At the PBE level, the (010) Ta2NbCN2 surface (space group Amm2) (4.6 Å film) shows a mean distance to the nearest neighbour of 2.011 Å, a distance between the film's outermost nuclei of 3.714 Å and a shortest distance between two atoms of 1.975 Å. According to PBEsol, the (11-20) GaAlSb2 surface (space group P3m1) (6.5 Å film) has a mean distance to the nearest neighbour of 2.642 Å, a distance between the film's outermost nuclei of 4.846 Å and a shortest distance between two atoms of 2.618 Å. At the LDA level, the (11-20) surface of AlBAs2 (space group R3m) (16.4 Å film) shows a mean distance to the nearest neighbour of 2.142 Å, a distance between the film's outermost nuclei of 15.64 Å and a shortest distance between two atoms of 2.033 Å. According to PBE, the (010) InGaAlBSb4 surface (space group Cm) (10.7 Å film) has a mean distance to the nearest neighbour of 2.499 Å, a distance between the film's outermost nuclei of 9.556 Å and a shortest distance between two atoms of 2.242 Å. At the PBEsol level, the (010) BaSrZn2O2S2 surface (space group Amm2) (9.6 Å film) shows a mean distance to the nearest neighbour of 2.188 Å, a distance between the film's outermost nuclei of 8.309 Å and a shortest distance between two atoms of 1.846 Å. According to LDA, the (10-10) NbSiC2 surface (space group P63mc) (11.0 Å film) has a mean distance to the nearest neighbour of 1.904 Å, a distance between the film's outermost nuclei of 10.57 Å and a shortest distance between two atoms of 1.790 Å. At the PBE level, the (100) tetragonal tungsten disilicide surface (8.1 Å film) shows a mean distance to the nearest neighbour of 2.564 Å, a distance between the film's outermost nuclei of 6.395 Å and a shortest distance between two atoms of 2.525 Å. According to PBEsol, the (100) LiSbTe2 surface (space group P-421m) (11.0 Å film) has a mean distance to the nearest neighbour of 2.906 Å, a distance between the film's outermost nuclei of 9.601 Å and a shortest distance between two atoms of 2.865 Å. According to r²SCAN, the (11-20) Pb2SSe surface (space group R-3m) (6.5 Å film) has a mean distance to the nearest neighbour of 2.884 Å, a distance between the film's outermost nuclei of 4.284 Å and a shortest distance between two atoms of 2.823 Å. At the PBEsol level, the (010) PdNiGe2 surface (space group Pmc21) (6.0 Å film) shows a mean distance to the nearest neighbour of 2.411 Å, a distance between the film's outermost nuclei of 4.756 Å and a shortest distance between two atoms of 2.397 Å. At the PBEsol level, the (100) HfNi2Si2 surface (space group I4/mmm) (7.4 Å film) shows a mean distance to the nearest neighbour of 2.335 Å, a distance between the film's outermost nuclei of 6.006 Å and a shortest distance between two atoms of 2.209 Å. At the PBEsol level, the (11-20) CuPt-ordered InGaSb2 surface (8.9 Å film) shows a mean distance to the nearest neighbour of 2.686 Å, a distance between the film's outermost nuclei of 7.623 Å and a shortest distance between two atoms of 2.636 Å. At the r²SCAN level, the (010) GST surface (space group Cm) (9.0 Å film) (remark: doubtful: the cell's symmetry or starting geometry may have kept it from a lower structure) shows a mean distance to the nearest neighbour of 2.780 Å, a distance between the film's outermost nuclei of 6.511 Å and a shortest distance between two atoms of 2.665 Å. According to LDA, the (010) surface of GaAl3As4 (space group Cm) (4.0 Å film) has a mean distance to the nearest neighbour of 2.382 Å, a distance between the film's outermost nuclei of 2.505 Å and a shortest distance between two atoms of 2.369 Å. At the r²SCAN level, the (11-20) Ga2AsSb surface (space group P3m1) (8.3 Å film) shows a mean distance to the nearest neighbour of 2.482 Å, a distance between the film's outermost nuclei of 7.111 Å and a shortest distance between two atoms of 2.406 Å. At the PBEsol level, the (10-11) lithium zirconium nitride surface (space group P-3m1) (7.5 Å film) shows a mean distance to the nearest neighbour of 1.940 Å, a distance between the film's outermost nuclei of 8.858 Å and a shortest distance between two atoms of 1.837 Å.